DFT results

At the band alignment (HSE06, as a correction to r²SCAN+rVV10) level, the (0001) surface of ilmenite-type MgSnO3 in R-3 (against: InP) shows a HSE06 CBO vs. InP of 1.82 eV, a HSE06 VBO for holes coming from InP of 1.33 eV and a minimum band offset relative to InP (HSE06) of 1.33 eV. At the band alignment (HSE06, as a correction to r²SCAN) level, the rhombohedral LaAlO$_{3}$(11-20) surface in No. 167 (against: InP) shows a HSE06 CBO vs. InP of 2.04 eV, a HSE06 VBO for holes coming from InP of 1.92 eV and a minimum band offset relative to InP (HSE06) of 1.92 eV.